Simulation summary

At the DD-PBE0 on HSE06 geometries level, a Ti_Hf-S_O pair in m-hafnium(IV) oxide (charge +1, spin 1/2, on the O site with 3 Hf at a mean 2.08 Å, about C1 symmetry, nucleus: Hf with 6 O at 2.07 to 2.19 Å and 1 S at 2.49 Å, 2.49 Å from the atom with the most spin) (remark: this charge is never the stable one; the isotropic part lacks core polarization) shows an isotropic hyperfine coupling constant of ¹⁷⁷Hf of -11.4 MHz and a dipolar ¹⁷⁷Hf hyperfine coupling constant T (A∥ = a_iso + 2T) of -0.68 MHz.